| Compound | Symmetry | System | Theory | Remark | Result |
|---|---|---|---|---|---|
| alpha-quartz silicon dioxide | - | boron dopant on a silicon site paired with a vacant oxygen site, charge +1, atom: O with 3 Si at 1.77 to 1.82 Å, 1.8 Å from the defect | r2SCAN | - | Bader charge of O (ground state) -1.66 e; change in the Bader charge of O (from the perfect crystal) -0.04 e |
| hydroxyl-covered monoclinic ZrO2(-111) with a bridging OH density of 4.5 × 10¹⁴ cm⁻² | - | surface O atom (bonded to 3 Zr; 1.8 Å below the surface's top heavy atom; one of 3 alike) | r2SCAN on r2SCAN+rVV10 geometries | - | Bader charge of O (ground state) -1.31 e; Bader charge of O (with the core hole, counting its charge) -0.81 e |
| hydroxylated α-Al2O3(0001), with 15.3 bridging OH per nm² | - | surface O atom (bonded to H and 2 Al, and to Si of the adsorbate; donating 2 H bonds to O; 0.1 Å above the adsorbate-free surface's top heavy atom) beside intact adsorbed SiF2, coverage 0.73 per nm² | r2SCAN on r2SCAN+rVV10 geometries | - | Bader charge of O (ground state) -1.56 e; Bader charge of O (with the core hole, counting its charge) -0.97 e |
| ordered Hf0.5Zr0.5O2 | #7 | vacant oxygen site paired with an interstitial hydrogen atom, polar orthorhombic phase, Hf and Zr in alternate (001) planes, charge -1, on the O site with 2 Hf at 2.13 to 2.25 Å and 2 Zr at 2.13 to 2.26 Å | r2SCAN | - | Bader charge of O (one atom 2.7 Å from the defect's centre) -1.32 e; Bader charge of O (mean over 2 atoms 2.8 Å from the defect's centre) -1.33 e; Bader charge of O (one atom 3.0 Å from the defect's centre) -1.35 e; Bader charge of O (one atom 3.1 Å from the defect's centre) -1.33 e; Bader charge of O (one atom 3.2 Å from the defect's centre) -1.32 e; Bader charge of O (one atom 3.5 Å from the defect's centre) -1.32 e |
| baddeleyite-type hafnia | - | fluorine dopant on an oxygen site, charge -1, on the O site with 3 Hf at 2.04 to 2.14 Å, atom: O with 3 Hf at 2.02 to 2.12 Å, 2.7 Å from the defect | r2SCAN | - | Bader charge of O (ground state) -1.30 e; change in the Bader charge of O (from the perfect crystal) -0.01 e |
| clean a-InGaZnO4 slab | - | O atom (bonded to C, and to Zn of the surface) of intact adsorbed acetic acid, coverage 0.86 per nm² | r2SCAN on r2SCAN+rVV10 geometries | one small patch, and a learned potential made the glass; at best metastable, as a reacted form is lower | Bader charge of O (ground state) -1.25 e; Bader charge of O (with the core hole, counting its charge) -0.72 e; adsorbate's gain of Bader electrons with the core hole (which overstates the charge transfer) 0.17 |
| β-Ga2O3 | C2/m | Al on Ga's site next to Si on Ga's site, charge +1, on the Ga site with 6 O at 1.94 to 2.07 Å and the Ga site with 4 O at 1.84 to 1.87 Å, atom: O with 1 Si at 1.66 Å and 1 Al at 2.00 Å, 1.7 Å from the defect | r2SCAN | - | Bader charge of O (ground state) -1.58 e; change in the Bader charge of O (from the perfect crystal) -0.27 e |
| Si(100)-(2×1), with one OH and one H on each dimer, and every OH on the same side of the row | - | O atom (in CO2; bonded to C) of reacted CO2 (inserted into a surface Si-Si bond), coverage 0.85 per nm² | r2SCAN on r2SCAN+rVV10 geometries | other products may be lower | Bader charge of O (ground state) -1.19 e |